Simulation summary

* TaSiAs [P4/nmm]: LAK mean density of states in a window of roughly ±0.4 eV centred on EF 0.222 states/eV per atom
* In2GaP3 [P3m1], Ge-on-In substitution (Ge_{In}) (site 1 of 2), +0.5% (0001) biaxial strain ({111} of the parent cubic lattice), 1 out of 8 replaced: GGA-PBEsol lattice parameter a 4.073 angstrom, unit-cell parameter c 9.825 angstrom, average nearest-neighbor distance at the 4-coordinate dopant site 2.400 angstrom, volume change per atom -0.906 %
* Ti3Sn [Pm-3m], neutral Ti vacancy, 32-atom cell: r²SCAN mean density of states in a window of roughly ±0.4 eV centred on EF 1.353 states/eV per atom
* 4H-Ge(0001) surface [P63/mmc], 6.7 Å slab, dangling bonds saturated with H: GGA-PBE E_surf with the bulk solid and H2 molecules as reference states 0.247 J m-2
* ZrTiN2 [Pmmn], (010) surface, 8.9 Å film: GGA-PBE surface formation energy 1.28 J m-2
* AcH2 [Fm-3m]: LDA+SOC V/N 16.2 Å³ per atom
* BN [Fmm2], sheet, number of layers: 2: rev-vdW-DF2 cleavage energy 0.37 J m-2
* MoTe4Br [P-1], sheet, 1-layer-thick film: DFT-LDA electron affinity 4.40 eV